Task: estimate the RPBE result for the (11-20) facet of ZrTiCS (R3m, rhombohedral) (thickness t = 8.4 Å).
Answer: density of states within about 0.2 eV of the Fermi energy 0.529 states/eV per atom

Q: What does PBEsol give for a (10-10) film of silver (~7 Å thick, outermost Ag replaced by Au) (remark: doubtful)?
A: The density of states within about 0.2 eV of the Fermi energy is 0.264 states/eV per atom.